Crystal, Symmetry, Case, Functional, Remark, Shortest Ga-N bond (at the N core) [Å], Longest Ga-N bond (at the N core) [Å]
GaN, P63mc, "basal 90° Shockley partial, Burgers vector 1/3⟨1-100⟩, line along ⟨11-20⟩, glide plane (0001), lowest core structure found, dipole array with cores 15 Å apart", r2SCAN, not checked against measurements, 1.86, 2.02